First-principles data

PBEsol gives Rh5PtAl6 in Cmmm a DOS within ~0.4 eV of EF of 0.315 states/eV per atom, an isotropic shear modulus μ (Hill approximation) of 95.23 GPa, a modulus of elasticity (Hill average) of 248.2 GPa, a Hill-averaged Poisson ratio of 0.303, a vL (polycrystal) of 6.107 km s⁻¹ and a polycrystalline shear wave velocity of 3.246 km s⁻¹.
HSE12 predicts that Sc4Mn2Fe2Si3Ge in Pm ((010) plane strained biaxially by +3%) has a DOS within ~0.4 eV of EF of 0.263 states/eV per atom, a degree of spin polarisation around EF of -41.69 % and a maximum local spin moment of 4.067 Bohr magnetons.
MN15-L gives ZrTiSi4 in P-1 a DOS within ~0.4 eV of EF of 0.253 states/eV per atom.
PBEsol predicts that NbWCo6 in P-3m1 (on the lattice of NbWIr6) has a DOS within ~0.4 eV of EF of 1.295 states/eV per atom, a degree of spin polarisation around EF of -36.57 % and a maximum local spin moment of 0.686 Bohr magnetons.
LDA predicts that Ir3CuZn4 in Cmmm has a DOS within ~0.4 eV of EF of 0.438 states/eV per atom.
PBEsol predicts that Ni2MnFe in Pmmm (remark: doubtful) has a DOS within ~0.4 eV of EF of 0.921 states/eV per atom, a degree of spin polarisation around EF of -5.09 % and a maximum local spin moment of 2.759 Bohr magnetons.
HSE06 gives MnRu4Pb3 in I4/mmm a DOS within ~0.4 eV of EF of 0.346 states/eV per atom and a maximum local spin moment of 4.373 Bohr magnetons.
r2SCAN predicts that CoAl6Ge2 in P-62c has a DOS within ~0.4 eV of EF of 0.410 states/eV per atom.
MS1 gives Ca3La6BC2Pb3 in C2/m a DOS within ~0.4 eV of EF of 0.443 states/eV per atom.
PBEsol predicts that MnCuCo4Sn2 in P4/mmm (-0.75% biaxial strain in the (001) plane) has a DOS within ~0.4 eV of EF of 1.017 states/eV per atom, a degree of spin polarisation around EF of -19.92 %, a maximum local spin moment of 2.989 Bohr magnetons, an E_strain of 0.159 meV/atom and a mean in-plane normal stress in the tension-positive convention of -0.371 GPa.
PBEsol predicts that Nb8CuNi3 in C2/m has a DOS within ~0.4 eV of EF of 0.783 states/eV per atom, an isotropic shear modulus μ (Hill approximation) of 69.47 GPa, a modulus of elasticity (Hill average) of 186.1 GPa, a Hill-averaged Poisson ratio of 0.340, a vL (polycrystal) of 5.645 km s⁻¹ and a polycrystalline shear wave velocity of 2.782 km s⁻¹.
r2SCAN gives Sr3Au6Zn3AlGa2 in F222 ((010) plane strained biaxially by -1.5%) a DOS within ~0.4 eV of EF of 0.434 states/eV per atom.
r2SCAN gives Zr3NbSe8 in P-6m2 a DOS within ~0.4 eV of EF of 0.521 states/eV per atom.
PBEsol predicts that Sc3C2Ge in P63/mmc (-2.25% biaxial strain in the (11-20) plane) has a DOS within ~0.4 eV of EF of 0.599 states/eV per atom, an E_strain of 7.204 meV/atom and a mean in-plane normal stress in the tension-positive convention of -3.839 GPa.
rev-vdW-DF2 predicts that Hf2Zr2NbS10 in P3m1 has a DOS within ~0.4 eV of EF of 0.214 states/eV per atom.
r2SCAN gives neptunium diboride in P6/mmm a DOS within ~0.4 eV of EF of 0.782 states/eV per atom and a maximum local spin moment of 2.937 Bohr magnetons.
PBEsol gives HfMnRhNi in P-42m a DOS within ~0.4 eV of EF of 0.636 states/eV per atom, a degree of spin polarisation around EF of -43.36 % and a maximum local spin moment of 3.555 Bohr magnetons.
SCAN+rVV10 gives PbNb6S16 in Amm2 (1 GPa) a DOS within ~0.4 eV of EF of 0.285 states/eV per atom.
r2SCAN predicts that Fe5Pt4 in I4/mmm (FM) has a DOS within ~0.4 eV of EF of 0.699 states/eV per atom, a degree of spin polarisation around EF of -65.75 % and a maximum local spin moment of 3.251 Bohr magnetons.
r²SCAN+D3(BJ)-ATM gives Ti8AgPdZn2 in I4/mmm (+1% uniaxial strain along [001]) a DOS within ~0.4 eV of EF of 0.675 states/eV per atom, an E_strain of 0.267 meV/atom and a uniaxial stress (tension positive) of 0.599 GPa.
PBEsol predicts that Ti2Ir2SiGe in P21/m (8 GPa) has a DOS within ~0.4 eV of EF of 0.636 states/eV per atom.
r2SCAN gives Fe2Co2Al7 in C2/m a DOS within ~0.4 eV of EF of 0.374 states/eV per atom, a degree of spin polarisation around EF of -30.05 % and a maximum local spin moment of 2.004 Bohr magnetons.
r²SCAN+rVV10 gives Sc2Co4SnGe in P4/nmm (on the lattice of Sc2Ir4SnGe) a DOS within ~0.4 eV of EF of 0.602 states/eV per atom.
PBEsol gives WPt6Ti5 in Cmmm (at the lattice parameters of WRu6Ti5) a DOS within ~0.4 eV of EF of 0.922 states/eV per atom.